First-principles data

At the r²SCAN+U level, CsVHP3O10 (space group C2/c) shows a 5p orbital population per Cs atom (occupied states) of 6.0, an occupied Cs 5p band center relative to the valence band maximum of -7.18 eV, a 3d orbital population per V atom (occupied states) of 3.0, an occupied V 3d band center relative to the valence band maximum of -2.11 eV, a 1s orbital population per H atom (occupied states) of 0.4 and an occupied H 1s band center relative to the valence band maximum of -9.15 eV. According to r2SCAN, the Hf-Ta-Co compound Hf5TaCo6 (space group Immm) has a 5d orbital population per Hf atom (occupied states) of 3.2, a hafnium 5d band centre (filled states only, Fermi level at zero) of -2.67 eV, a 5d orbital population per Ta atom (occupied states) of 4.1, a tantalum 5d band centre (filled states only, Fermi level at zero) of -2.60 eV, a 3d orbital population per Co atom (occupied states) of 7.7 and a cobalt 3d band centre (filled states only, Fermi level at zero) of -2.60 eV.